r²SCAN run on Sc5Zr3 (space group Cmmm) finished: spectral width of the indefinite-permittivity range = 0.00 eV, absorptive part ε2 of the interband dielectric function averaged from 800 to 2500 nm = 43
r²SCAN run on Hf2Ir2Al (space group Immm) finished: spectral width of the indefinite-permittivity range = 0.00 eV, absorptive part ε2 of the interband dielectric function averaged from 800 to 2500 nm = 33
r²SCAN run on NiRuIn2 (space group P4/mmm) finished: spectral width of the indefinite-permittivity range = 0.00 eV, absorptive part ε2 of the interband dielectric function averaged from 800 to 2500 nm = 26
r²SCAN run on PdAu2Sn4 (space group C2/m) finished: spectral width of the indefinite-permittivity range = 0.00 eV, absorptive part ε2 of the interband dielectric function averaged from 800 to 2500 nm = 53
r²SCAN run on HfZrCSb (space group P-3m1) finished: spectral width of the indefinite-permittivity range = 0.00 eV, absorptive part ε2 of the interband dielectric function averaged from 800 to 2500 nm = 29
r²SCAN run on LaMg4Ir2 (space group P42/mnm) finished: spectral width of the indefinite-permittivity range = 0.00 eV, absorptive part ε2 of the interband dielectric function averaged from 800 to 2500 nm = 41
r²SCAN run on Sc3HfRh4 (space group R-3m) finished: spectral width of the indefinite-permittivity range = 0.00 eV, absorptive part ε2 of the interband dielectric function averaged from 800 to 2500 nm = 24
r²SCAN run on Cu2ZnGaS4 (space group I-42m) finished: spectral width of the indefinite-permittivity range = 0.06 eV, absorptive part ε2 of the interband dielectric function averaged from 800 to 2500 nm = 3.3
r²SCAN run on BaZn2Ga (space group Amm2) finished: spectral width of the indefinite-permittivity range = 0.00 eV, absorptive part ε2 of the interband dielectric function averaged from 800 to 2500 nm = 28
r²SCAN run on SrScZn17 (space group R3m) finished: spectral width of the indefinite-permittivity range = 0.00 eV, absorptive part ε2 of the interband dielectric function averaged from 800 to 2500 nm = 55
r²SCAN+rVV10 run on La6P3TeS2 (space group C2/m) finished: spectral width of the indefinite-permittivity range = 0.00 eV, absorptive part ε2 of the interband dielectric function averaged from 800 to 2500 nm = 3.1
r²SCAN run on YAgAl (space group Pnma) finished: spectral width of the indefinite-permittivity range = 0.00 eV, absorptive part ε2 of the interband dielectric function averaged from 800 to 2500 nm = 35
r²SCAN run on La3MgCo (space group C2/m) finished: spectral width of the indefinite-permittivity range = 0.00 eV, absorptive part ε2 of the interband dielectric function averaged from 800 to 2500 nm = 46
r²SCAN run on Sr2PdCu2 (space group C2/m) finished: spectral width of the indefinite-permittivity range = 0.00 eV, absorptive part ε2 of the interband dielectric function averaged from 800 to 2500 nm = 25
r²SCAN run on Ba2Ag6ZnSn (space group R-3m) finished: spectral width of the indefinite-permittivity range = 0.00 eV, absorptive part ε2 of the interband dielectric function averaged from 800 to 2500 nm = 36
r²SCAN+rVV10 run on In3Sb (space group Pmmm) finished: spectral width of the indefinite-permittivity range = 0.00 eV, absorptive part ε2 of the interband dielectric function averaged from 800 to 2500 nm = 85
r²SCAN run on LaNi2Al (space group R-3m) finished: spectral width of the indefinite-permittivity range = 0.00 eV, absorptive part ε2 of the interband dielectric function averaged from 800 to 2500 nm = 25
r²SCAN run on Mg5Pd4Ga (space group P4/mmm) finished: spectral width of the indefinite-permittivity range = 0.00 eV, absorptive part ε2 of the interband dielectric function averaged from 800 to 2500 nm = 36
r²SCAN run on Ta3VGe2C2 (space group P3m1) finished: spectral width of the indefinite-permittivity range = 0.00 eV, absorptive part ε2 of the interband dielectric function averaged from 800 to 2500 nm = 42
r²SCAN run on Pt3Cu2Ag (space group P-3m1) finished: spectral width of the indefinite-permittivity range = 0.00 eV, absorptive part ε2 of the interband dielectric function averaged from 800 to 2500 nm = 36
r²SCAN run on BaNi2Al9 (space group P6/mmm) finished: spectral width of the indefinite-permittivity range = 0.00 eV, absorptive part ε2 of the interband dielectric function averaged from 800 to 2500 nm = 30
r²SCAN run on NbPdPtAl (space group P4mm) finished: spectral width of the indefinite-permittivity range = 0.00 eV, absorptive part ε2 of the interband dielectric function averaged from 800 to 2500 nm = 31
r²SCAN+rVV10 run on Ir3Te8 (space group R-3) finished: spectral width of the indefinite-permittivity range = 0.10 eV, absorptive part ε2 of the interband dielectric function averaged from 800 to 2500 nm = 8.6
r²SCAN run on Ca4In5Ga2 (space group P2/m) finished: spectral width of the indefinite-permittivity range = 0.00 eV, absorptive part ε2 of the interband dielectric function averaged from 800 to 2500 nm = 41
r²SCAN run on Ba2AuGa7 (space group P-4m2) finished: spectral width of the indefinite-permittivity range = 0.00 eV, absorptive part ε2 of the interband dielectric function averaged from 800 to 2500 nm = 32
r²SCAN run on CaPt7Sb2P2 (space group I4/mmm) finished: spectral width of the indefinite-permittivity range = 0.00 eV, absorptive part ε2 of the interband dielectric function averaged from 800 to 2500 nm = 39
r²SCAN run on La4MgAg (space group P4/mmm) finished: spectral width of the indefinite-permittivity range = 0.00 eV, absorptive part ε2 of the interband dielectric function averaged from 800 to 2500 nm = 40
r²SCAN run on La3Pd4In2 (space group C2/m) finished: spectral width of the indefinite-permittivity range = 0.00 eV, absorptive part ε2 of the interband dielectric function averaged from 800 to 2500 nm = 36
r²SCAN run on Ti2IrZn5 (space group Pbam) finished: spectral width of the indefinite-permittivity range = 0.00 eV, absorptive part ε2 of the interband dielectric function averaged from 800 to 2500 nm = 47
r²SCAN run on Y3Mg3IrPd2 (space group P-62m) finished: spectral width of the indefinite-permittivity range = 0.00 eV, absorptive part ε2 of the interband dielectric function averaged from 800 to 2500 nm = 39
r²SCAN+rVV10 run on InHF (space group C2/m) finished: spectral width of the indefinite-permittivity range = 1.61 eV, absorptive part ε2 of the interband dielectric function averaged from 800 to 2500 nm = 9.7
r²SCAN run on ordered AgGa0.5Al1.5 (space group P21/m) finished: spectral width of the indefinite-permittivity range = 0.00 eV, absorptive part ε2 of the interband dielectric function averaged from 800 to 2500 nm = 54